DFT results

reaction Ru(Me-amd)2(CO)2(g) + 2 H2(g) → Ru(s) + 2 CH3CHNCH3(g) + C2H2(g) + 2 CO(g) + 2 NH3(g), Me-amd: N,N'-dimethylacetamidinate by rev-vdW-DF2 (remark: this method missed its lab check, putting depositions too far uphill) -> electronic energy of reaction 3.78 eV, reaction free energy at 200 °C with each gas at 1 bar 0.68 eV, reaction free energy at 300 °C with each gas at 1 bar 0.05 eV, reaction free energy at 400 °C with each gas at 1 bar -0.58 eV
a shorted capacitor of polar (Pca21) ZrO2 (111) between Si-ended CoSi2(111) electrodes, 6 cation planes thick, fluorite-type CoSi2 strained to fit the film, abrupt single-domain model, polarization counted from cubic fluorite, planes counted from the interface that the polarization points away from by r2SCAN+rVV10 (remark: not checked against measurements) -> plane-resolved DOS at E = E$_F$ in cation plane no. 1 0.031 per eV per cation, plane-resolved DOS at E = E$_F$ in cation plane no. 2 0.0016 per eV per cation, plane-resolved DOS at E = E$_F$ in cation plane no. 3 0.00010 per eV per cation, plane-resolved DOS at E = E$_F$ in cation plane no. 4 0.00032 per eV per cation, plane-resolved DOS at E = E$_F$ in cation plane no. 5 0.0089 per eV per cation, plane-resolved DOS at E = E$_F$ in cation plane no. 6 0.14 per eV per cation
cubic trimolybdenum silicide in Pm-3n, no. 223, interstitial F (F$_{\mathrm{i}}$), P_F$_2$ = 1 bar, solid solution only, compounds not considered by PBEsol on rescaled r2SCAN geometries (remark: not checked against measurements) -> log10 of the equilibrium concentration of dissolved F in atoms per host atom at 100 °C -33.1, log10 of the equilibrium concentration of dissolved F in atoms per host atom at 400 °C -20.1, log10 of the equilibrium concentration of dissolved F in atoms per host atom at 800 °C -13.9
an isolated pair of neutral Y and Sb atoms, lowest electronic state found, relative to the separate atoms by scalar-relativistic PBE0 (remark: not checked against measurements) -> E$_{int}$ at R = 1.3 Å 76.27 eV, E$_{int}$ at R = 1.4 Å 52.12 eV, E$_{int}$ at R = 1.5 Å 35.54 eV, E$_{int}$ at R = 1.6 Å 24.20 eV, E$_{int}$ at R = 1.8 Å 10.43 eV, E$_{int}$ at R = 2 Å 3.277 eV
Ta(C$_2$H$_5$)Cl$_4$* dissociation to TaCl$_4$* + C$_2$H$_5$* on Al$_3$Ta(110)-Al by harmonic transition-state theory on r2SCAN+rVV10//rev-vdW-DF2 (remark: the same calculation in rev-vdW-DF2 missed its lab check on barriers) -> log10(k$_f$/s⁻¹) at 200 °C 6.4, log10(k$_f$/s⁻¹) at 300 °C 7.6, log10(k$_f$/s⁻¹) at 400 °C 8.4
isolated system of one neutral cadmium atom and one neutral tellurium atom, lowest-energy state found, classical scattering from the repulsive branch, as a function of c.m. collision energy by scalar-relativistic CCSD(T) (remark: not checked against measurements) -> transport cross section at 100 eV 5.43 Å²
the aqueous cleavage of the Si-O bond of Si(CH3)3-OSiH3 (a cluster model of a low-k organosilicate) by HF2⁻, 3 further explicit waters, etchant at 1 mol/L, associative path by ωB97M-V/SMD//B3LYP-D4 (remark: this method missed its lab check) -> G(reactant complex) − G(separated reactants) at 25 °C 29.0 kJ mol⁻¹, G$_{rel}$ of the 1st TS (forming Si–F bond, 25 °C, zero at separated reactants) 81.7 kJ mol⁻¹, free energy of the adduct intermediate relative to the isolated reactants at 25 °C 76.4 kJ mol⁻¹, relative free energy of the product complex (PC) at 25 °C, with the sum of the isolated reactants set to zero 26.6 kJ mol⁻¹
gaseous TeHMe, name: hydrido(methyl)tellurium by B2GP-PLYP-D3(BJ)//ωB97X-D3(BJ) (remark: not checked against measurements) -> vertical IP 8.31 eV, IP_ad 8.29 eV
bare NiSi(010), in the setting Pnma, whose b is the shortest axis, surface Ni atom (bonded to 4 Si, and to Ge of the adsorbate; 0.1 Å above the adsorbate-free surface's top heavy atom) beside reacted GeCl4 (split into Cl3Ge (on Ni and Si) and Cl (on Si)), coverage 0.89 per nm² by RPBE ΔSCF on r2SCAN+rVV10 geometries (remark: its lab check passed, but had no case like this; the thin slab distorts; the surface is metastable, as it has a lower form; its calibration, in a metal, may not carry over; other products may be lower) -> Ni 2p3/2 binding energy (referenced to the Fermi level, calibrated to one measured line) 853.34 eV
amorphous oxide of In and Zn in the atomic ratio 1:2, O atom (bonded to 2 In and 2 Zn; 2.41 Å from the defect) at interstitial H (charge -1; as H on metal; nearest metals Zn at 1.7 Å, Zn at 1.7 Å, Zn at 1.8 Å, Zn at 2.8 Å and In at 3.2 Å) by HSE06 on r2SCAN geometries (remark: such values missed their lab check; a learned potential made the glass; it may ionize in a larger cell; usually not the lowest form at this charge) -> electric quadrupole coupling constant C_Q of the O-17 nucleus 2.70 MHz
m-zirconium dioxide, N-Si pair (NO–SiZr), charge state -1, at the O site coordinated by 4 Zr at 2.15–2.27 Å by r²SCAN (remark: such values missed their lab check, which had only other elements) -> Zr 3d initial-state CLS (binding-energy scale, perfect-crystal reference) of one atom at a distance of 2.5 Å from the defect centre -0.34 eV, Zr 3d initial-state CLS (binding-energy scale, perfect-crystal reference) of one atom at a distance of 2.8 Å from the defect centre -0.23 eV, Zr 3d initial-state CLS (binding-energy scale, perfect-crystal reference) of one atom at a distance of 2.9 Å from the defect centre -0.30 eV, Zr 3d initial-state CLS (binding-energy scale, perfect-crystal reference) of one atom at a distance of 3.5 Å from the defect centre -0.17 eV, Zr 3d initial-state CLS (binding-energy scale, perfect-crystal reference) of one atom at a distance of 3.9 Å from the defect centre -0.38 eV, Zr 3d initial-state CLS (binding-energy scale, perfect-crystal reference) of one atom at a distance of 4.1 Å from the defect centre -0.40 eV
a-Si$_3$N$_4$ with 4.3 NH$_2$/nm² and 4.3 NH/nm², inhibitor layer of benzenethiol (bound by PhSH + NH2* → C6H5S* + NH3), A = 1.16 nm², θ = 0.9 molecules nm⁻² by r2SCAN+rVV10 (remark: one patch of a glass that a learned potential made; the slab has a lower form; this layer may not form) -> absolute energy of the slab's highest occupied level (vs. vacuum) -4.87 eV, vacuum-referenced conduction band minimum (CBM) of the slab -1.37 eV
a-InGaZnO$_4$, In atom (bonded to 6 O; to 5 O without the defect; 3.15 Å from the defect) at interstitial H (charge +1; as a hydroxyl; nearest metals Zn at 2.3 Å, Zn at 2.3 Å, Zn at 2.6 Å, Zn at 2.6 Å and In at 2.8 Å) by HSE06 on r2SCAN geometries (remark: such values missed their lab check, which had only other elements; a learned potential made the glass) -> C_Q (e²qQ/h) of ¹¹⁵In -255 MHz
1T-PtSe$_2$ monolayer, free-standing, with one top-side Se point vacancy and one Bi atom, deposited from above, final relaxed position by r2SCAN+rVV10 -> Bi Bader charge 0.74 e, Bi magnetic moment (Hirshfeld) 0.14 μ_B, M$_{tot}$ 1 μ_B, nearest-neighbour Bi–Pt distance 2.69 Å
Ir in Fm-3m, free-standing 1.16 nm thick (100) film, 6 atomic layers, with 6.7 Cl atoms/nm² adsorbed in an ordered layer on the top face, 300 K, current along [001] by RPBE on rescaled r2SCAN geometries (remark: not checked against measurements) -> ballistic-limit G/W (chemical potential shift Δμ = -0.2 eV) 21.5 G₀/nm, ballistic-limit G/W (chemical potential shift Δμ = -0.1 eV) 20.2 G₀/nm, ballistic-limit G/W (chemical potential shift Δμ = +0.1 eV) 19.1 G₀/nm, ballistic-limit G/W (chemical potential shift Δμ = +0.2 eV) 18.8 G₀/nm
S substituting for Si at the coincidence interface of tetragonal MoSi2(110) with Si-terminated 3C-SiC(111), one impurity atom per 0.71 nm², near-coincidence match of 4:9 surface cells, in-plane rotation 0.1°, misfit accommodated by straining SiC -2% and -2.3% by RPBE (remark: not checked against measurements; an idealized interface, with no sites tried inside the SiC) -> segregation energy at the most stable site, relative to a substitutional site in bulk MoSi$_2$ (negative = favorable segregation) -1.94 eV
amorphous In-Ga-Zn oxide (In:Ga:Zn = 2:1:1), O atom (bonded to 4 In; 3.92 Å from the defect) at an O vacancy holding one H (charge -1; as H on metal; the missing O was bonded to 3 In and 1 Zn; nearest metals In at 2.0 Å, In at 2.1 Å, Zn at 2.3 Å, In at 2.5 Å and Zn at 3.3 Å) by r²SCAN (remark: such values missed their lab check; a learned potential made the glass; it may ionize in a larger cell; metals trap two of the electrons, and in HSE06 such forms are almost never as stable as charge +1; includes a lasting rearrangement of the glass) -> electric quadrupole coupling constant C_Q of the O-17 nucleus 3.60 MHz, EFG asymmetry parameter η 0.68
Hf$_{0.5}$Zr$_{0.5}$O$_2$ (polar orthorhombic Pca2₁) doped with Cd on 3.12% of the cation sublattice and charge-balanced by vacancies on 1.56% of O sites, zero stress, single Zr$_{16}$Hf$_{15}$CdO$_{63}$ SQS, single domain, axis 1 ∥ long axis, axis 3 ∥ P (fluorite reference) by r²SCAN (remark: not checked against measurements) -> elastic modulus C11 358 GPa, elastic modulus C22 384 GPa, elastic modulus C33 386 GPa, elastic modulus C23 129 GPa, elastic modulus C13 111 GPa, elastic modulus C12 140 GPa
clean TiN(100) surface, ordered monolayer of the thiol C8H18S (R-SH → RS* + ½ H2, R = octyl), coverage 4.48 molecules nm⁻², 2 per surface cell by BEEF-vdW on rev-vdW-DF2 geometries (remark: this kind of calculation missed its lab check; such changes were mostly too negative) -> work function change upon coating 1.02 eV
cubic aluminum in Fm-3m, no. 225, tensile loading in the [211] direction, uniaxial stress state by r²SCAN -> strain energy at 1% tensile strain 0.6 meV per atom, strain energy at 2.5% tensile strain 3.3 meV per atom, strain energy at 5% tensile strain 12.5 meV per atom, strain energy at 7.5% tensile strain 26.3 meV per atom, strain energy at 10% tensile strain 43.6 meV per atom, strain energy at 12.5% tensile strain 63.2 meV per atom
CH3N adsorbed on Mo/Si-terminated tetragonal MoSi2(110) by rev-vdW-DF2 -> shortest N–Si bond length between adsorbate and surface 1.84 Å, shortest N–Mo bond length between adsorbate and surface 2.50 Å, C–H bond length in the adsorbate 1.10 Å, C–N bond length in the adsorbate 1.47 Å
bare Mo(100) following chlorine adsorption, 2.5 × 10¹⁴ cm⁻² Cl added, reaction HCl(g) → Cl(surface) + 1/2 H2(g), 0.79 nm² supercell by rev-vdW-DF2//r2SCAN+rVV10 (remark: r2SCAN+rVV10 missed its lab check; r2SCAN+rVV10's magnetism here may be an artefact) -> average reaction energy from zero to this coverage -2.33 eV
reaction of H2O2 with NbO(OH)2–ONbO(OH)2 (model compound for Nb2O5) in water that cleaves the Nb–O linkage but not the reagent's O–O bond, 3 further explicit waters, etchant at 1 mol/L, a path on which the metal first binds the new group by r2SCAN-D4/SMD//B3LYP-D4 (remark: this method missed its lab check; includes the metal's uptake of water; the metal may hold too few waters; forms with a further bridge, which can be much lower, were left out) -> G(reactant complex) − G(separated reactants) at 25 °C -4.3 kJ mol⁻¹, ΔG for forming the first intermediate, with the bond unbroken and a new non-water ligand on the metal, from the separate reactants at 25 °C -13.0 kJ mol⁻¹, TS2 free energy referenced to the free reactants (H-transfer step, T = 25 °C) -7.9 kJ mol⁻¹, free energy of intermediate 2, with the bond unbroken and a new non-aqua ligand on the metal centre, relative to the isolated reactants at 25 °C -15.5 kJ mol⁻¹, ΔG of INT3 vs. separated reactants (bond intact, new ligand other than H2O on the metal, 25 °C) -26.2 kJ mol⁻¹, relative free energy of the product complex (PC) at 25 °C, with the sum of the isolated reactants set to zero -31.5 kJ mol⁻¹
amorphous oxide of In and Ga in the atomic ratio 1:5, Ga atom (bonded to 6 O; 3.44 Å from the defect) at an O vacancy holding two H (charge 0; as two H on metals; the missing O was bonded to 1 In and 3 Ga; nearest metals Ga at 2.1 Å, Ga at 2.1 Å, In at 2.3 Å, Ga at 2.8 Å and In at 3.5 Å) by r²SCAN (remark: such values missed their lab check; a learned potential made the glass) -> C_Q(⁷¹Ga) 12.5 MHz, EFG asymmetry parameter η 0.74